Computed values

Calculations on Sc3TiGa4 (Pmma) with r²SCAN yield a volume of 17.9 A^3/atom.
With HSE, we obtain for Ca6Ga2O (P2_1/c) a calculated energy band gap of 0.00 eV.
With r²SCAN, we obtain for Rb3Bi(PO4)2 (P-3m1) a zz component of the Bi electric-field-gradient tensor in its principal axis system of 12.3 ×10²¹ V/m², an EFG asymmetry parameter η at the Bi site of 0.00, a size of the Bi NMR quadrupolar coupling C_Q of 126 MHz, a maximum bismuth nuclear quadrupole resonance (NQR) frequency of 21.0 MHz, a zz component of the P electric-field-gradient tensor in its principal axis system of -2.88 ×10²¹ V/m² and an EFG asymmetry parameter η at the P site of 0.00.
With r²SCAN, we obtain for Cu6AuSi (Amm2) a K_0 of 161 GPa.
With r²SCAN, we obtain for Heusler Co2TiSn (Fm-3m) an interband part of Im ε(ω) at a photon energy of 0.5 eV of 8.9, an interband part of Im ε(ω) at a photon energy of 0.75 eV of 7.6, an interband part of Im ε(ω) at a photon energy of 1 eV of 7.2, an interband part of Im ε(ω) at a photon energy of 1.25 eV of 11, an interband part of Im ε(ω) at a photon energy of 1.5 eV of 11 and an interband part of Im ε(ω) at a photon energy of 2 eV of 25.
With HSE, we obtain for RuIrGaGe (F-43m) a calculated energy band gap of 0.00 eV.
With r²SCAN+rVV10, we obtain for Cs2Li2SiS4 (P-1) a volume of 25.9 A^3/atom.
With r²SCAN, we obtain for CsH2BrF8 (C2/m) a size of the H NMR quadrupolar coupling C_Q of 0.248 MHz, a maximum hydrogen nuclear quadrupole resonance (NQR) frequency of 0.186 MHz, a zz component of the Br electric-field-gradient tensor in its principal axis system of 2.01 ×10²¹ V/m², an EFG asymmetry parameter η at the Br site of 0.08, a size of the Br NMR quadrupolar coupling C_Q of 15.0 MHz and a maximum bromine nuclear quadrupole resonance (NQR) frequency of 7.49 MHz.
With r²SCAN, we obtain for ScRu2Al2 (P4/mbm) (remark: elastically unstable) an elastic tensor component C11 of 172 GPa, an elastic tensor component C12 of 244 GPa, an elastic tensor component C13 of 82.2 GPa, an elastic tensor component C33 of 354 GPa, an elastic tensor component C44 of 79.3 GPa and an elastic tensor component C66 of 54.3 GPa.
Calculations on LaY2In (Immm) with r²SCAN yield a zz component of the In electric-field-gradient tensor in its principal axis system of -0.86 ×10²¹ V/m², an EFG asymmetry parameter η at the In site of 0.76, a size of the In NMR quadrupolar coupling C_Q of 16.0 MHz and a maximum indium nuclear quadrupole resonance (NQR) frequency of 2.54 MHz.
Calculations on LiMgBr3 (C2/m) with r²SCAN+rVV10 yield a conduction-band effective mass along the [101] axis of 0.31 m₀, an effective mass of electrons along the crystallographic b axis of 0.36 m₀ and a conduction-band effective mass along the [10−1] axis of 0.36 m₀.
With r²SCAN, we obtain for Hf2Ti4C3S3 (C2/c) a (ρλ)_max (worst transport axis) of 56.7 ×10⁻¹⁶ Ω m².
Calculations on Cs3HgCl5 (Pnma) with HSE yield a calculated minimum direct band gap of 4.25 eV, a calculated energy gap including spin-orbit interaction of 4.23 eV and a calculated min. direct gap (incl. SOC) of 4.23 eV.
Calculations on C4H6S4 (P2_1/c) with r²SCAN+rVV10 yield a conduction-band density-of-states effective mass of 2.6 m₀, an effective density of states in the conduction band at 300 K of 1.1e+20 per cm³, an energy distance from the lowest conduction band to the next of 0.00 eV, an effective mass of holes of 3.0 m₀, a hole density-of-states effective mass of 4.6 m₀ and an effective density of states in the valence band at 300 K of 2.5e+20 per cm³.
With r²SCAN+rVV10, we obtain for KTl2PO4 (Pmn21) an electron effective mass of 0.52 m₀.
With r²SCAN, we obtain for Ca2Cu5Au12 (R-3m) an electronic density of states N(E_F) with SO coupling of 0.30 per eV per atom.